First-principles data

| compound | symmetry | theory | G [GPa] | modulus of elasticity [GPa] | Poisson ratio (ν) | ρ [g/cm³] | bulk modulus [GPa] | Ranganathan–Ostoja-Starzewski anisotropy index | measured |
|---|---|---|---|---|---|---|---|---|---|
| Mo₃Nb₂ | P4/mmm, #123 | r2SCAN meta-GGA | 88.2 | 235 | 0.33 | 9.55 | 234 | 0.64 | - |
| La₅S₇ | C2/m, #12 | r2SCAN+rVV10 | 30.7 | 80.7 | 0.31 | 4.75 | 71.2 | 0.44 | La5S7 (phase not stated): density = 4.87 g/cm³ (x-ray) |
| Pb₇In₈Sr₂₁ | Fm3̄m, #225 | r2SCAN meta-GGA | 17.2 | 43.2 | 0.26 | 5.16 | 29.5 | 0.15 | - |
| SrCa7 | Fm-3m | r2SCAN meta-GGA | 7.9 | 20.5 | 0.30 | 1.71 | 16.8 | 3.5 | - |
| Y6Ge2AsTe3 | C2/m | r2SCAN+rVV10 | 46.6 | 114 | 0.23 | 5.79 | 70.0 | 0.69 | - |
| Ba₄Sb₂O | I4mm, #107 | r2SCAN+rVV10 | 21.1 | 53.1 | 0.26 | 5.33 | 36.7 | 0.13 | - |
| DyPtSb | F-43m | r2SCAN meta-GGA | 54.0 | 139 | 0.29 | 11.2 | 110 | 0.00 | - |
| TiRhIr6 | Fm-3m | r2SCAN meta-GGA | 213 | 528 | 0.24 | 19.1 | 336 | 0.30 | - |